Compound; Space group; Case; Functional; Formation energy [eV per atom]
Cu₂TlScO₄; P-6m2; 2 + 2 superlattice; MACE-MPA-0 (machine-learned potential); -1.60